Calculated properties

Compound, Case, Functional, Remark, Equilibrium charge state over the entire bandgap of amorphous In3GaZn2O8 [e]
Zn_Al near the a-Al2O3/a-In3GaZn2O8 interface, "site in the amorphous Al2O3 film, 2.3 Å off interface 2, CN = 4 (O)", r2SCAN meta-GGA, one site in one model; shallow levels aren't counted, -1